First-principles data

Pd$_2$Ti$_4$N$_3$(0001) [No. 164], slab: large by r2SCAN => ΔE$_{ads}$(CO) at the r²SCAN level -0.90 eV
LaPd$_6$ThS$_8$(211) [No. 200] by r2SCAN => ΔE$_{ads}$(CO) at the r²SCAN level -1.29 eV